- OH-terminated amorphous Al$_{2}$O$_{3}$ (7.2 OH nm⁻²), 3-hexyne adsorbed, 1.11 nm² periodic slab, gas held at 10 Pa: transition-state theory on HSE06-D3(BJ)//r2SCAN+rVV10 (remark: not checked against measurements; includes a surface proton's move; one patch of a glass that a learned potential made; the slab has a lower form) log10 θ$_{eq}$ of the intact molecule at 250 °C, neglecting reactions -5.2
- bare (100) face of TiN, bis(ethylcyclopentadienyl)ruthenium adsorbed on a full inhibitor layer of benzenethiol (bound by PhSH → C6H5S* + ½ H2; 2.8 per nm²), less one molecule per cell,, 1.78 nm² periodic slab, gas held at 10 Pa: transition-state theory on r2SCAN+rVV10 (remark: not checked against measurements; its electronic state is in doubt; with estimated vibrations) log10 θ$_{eq}$ of the intact molecule at 250 °C, neglecting reactions -6.4
- clean Ru(0001), HfCl4 adsorbed, 1.01 nm² periodic slab, gas held at 10 Pa: transition-state theory on rev-vdW-DF2//r2SCAN+rVV10 (remark: this method missed its lab check on desorption) log10 θ$_{eq}$ of the intact molecule at 250 °C, neglecting reactions 0.0
- OH-terminated amorphous SiO$_{2}$ (4.1 OH nm⁻²), (2,4-dimethylpentadienyl)(ethylcyclopentadienyl)ruthenium adsorbed on a full inhibitor layer of trimethoxy(propyl)silane (bound by Si(nPr)(OMe)3 + H* → SiC5H13O2* + CH4O; 2.8 per nm²), 1.45 nm² periodic slab, gas held at 10 Pa: transition-state theory on r2SCAN+rVV10 (remark: not checked against measurements; one patch of a glass that a learned potential made; the slab has a lower form; with estimated vibrations) log10 θ$_{eq}$ of the intact molecule at 250 °C, neglecting reactions -9.7
- clean amorphous HfO$_{2}$, tetrakis(ethylmethylamido)hafnium adsorbed, 1.19 nm² periodic slab, gas held at 10 Pa: transition-state theory on rev-vdW-DF2//r2SCAN+rVV10 (remark: this method missed its lab check on desorption; crowded by its periodic images; one patch of a glass that a learned potential made; the adsorbed molecule has a nearly broken bond) log10 θ$_{eq}$ of the intact molecule at 250 °C, neglecting reactions 0.0
- bare W(110), tetrakis(dimethylamido)hafnium adsorbed on a full inhibitor layer of benzenethiol (bound by PhSH → C6H5* + S* + ½ H2; 2.0 per nm²), 1.48 nm² cell, gas at 10 Pa: transition-state theory on rev-vdW-DF2//r2SCAN+rVV10 (remark: not checked against measurements; with estimated vibrations) log10 θ$_{eq}$ of the intact molecule at 250 °C, neglecting reactions -7.8
- OH-terminated amorphous TiO$_{2}$ (4.1 OH nm⁻²), HfI4 adsorbed, 1.46 nm² periodic slab, gas held at 10 Pa: transition-state theory on r2SCAN+rVV10 (remark: not checked against measurements; one patch of a glass that a learned potential made) log10 θ$_{eq}$ of the intact molecule at 250 °C, neglecting reactions 0.0
- bare Mo(110), HfCl4 adsorbed on a full inhibitor layer of butylphosphonic acid (bound by BuPO3H2 → PC4H10O3* + ½ H2; 5.9 per nm²), less one molecule per cell,, 1.54 nm² cell, gas at 10 Pa: transition-state theory on rev-vdW-DF2//r2SCAN+rVV10 (remark: not checked against measurements; the reference layer relaxed to a lower form; with estimated vibrations) log10 θ$_{eq}$ of the intact molecule at 250 °C, neglecting reactions -10.2
- amorphous Si$_{3}$N$_{4}$ film surface with NH$_{2}$ and NH site densities of 4.3 and 4.3 nm⁻², respectively, MoCl5 adsorbed on a full inhibitor layer of octylphosphonic acid (bound by OctPO3H2 + NH2* → PC8H18O3* + NH3; 4.3 per nm²), 1.16 nm² periodic slab, gas held at 10 Pa: transition-state theory on r2SCAN+rVV10 (remark: not checked against measurements; one patch of a glass that a learned potential made; the slab has a lower form; with estimated vibrations) log10 θ$_{eq}$ of the intact molecule at 400 °C, neglecting reactions -9.5
- bare Cu(111), H2 adsorbed on a full inhibitor layer of ethanol (bound by EtOH → C2H5O* + ½ H2; 4.7 per nm²), 1.48 nm² cell, gas at 10 Pa: transition-state theory on r2SCAN+rVV10 (remark: this method missed its lab check on layers' densities and losses) log10 θ$_{eq}$ of the intact molecule at 250 °C, neglecting reactions -7.3
- clean Pt(111), bis(cyclopentadienyl)dimethylhafnium adsorbed, 1.07 nm² periodic slab, gas held at 10 Pa: transition-state theory on rev-vdW-DF2//r2SCAN+rVV10 (remark: this method missed its lab check on desorption; a lower, reacted state exists; its electronic state is in doubt) log10 θ$_{eq}$ of the intact molecule at 250 °C, neglecting reactions -1.1
- amorphous Si$_{2}$N$_{2}$O surface model with NH$_{2}$, OH and NH groups at respective areal densities of 1.7, 3.4 and 3.4 nm⁻², PH3 adsorbed, 1.18 nm² periodic slab, gas held at 10 Pa: transition-state theory on r2SCAN+rVV10 (remark: not checked against measurements; one patch of a glass that a learned potential made; the slab has a lower form) log10 θ$_{eq}$ of the intact molecule at 250 °C, neglecting reactions -7.7
- clean Co(0001), butanal adsorbed, 0.84 nm² periodic slab, gas held at 10 Pa: transition-state theory on r2SCAN+rVV10 log10 θ$_{eq}$ of the intact molecule at 250 °C, neglecting reactions -1.5